r2SCAN+SOC run on Zr₃W₃N₄ (C2) finished: density of electronic states g(E) within roughly 0.4 eV on either side of the Fermi level = 0.426 states/eV per atom
r2SCAN+D3(BJ) run on HfZr3P4 (P3m1) finished: density of electronic states g(E) within roughly 0.4 eV on either side of the Fermi level = 0.284 states/eV per atom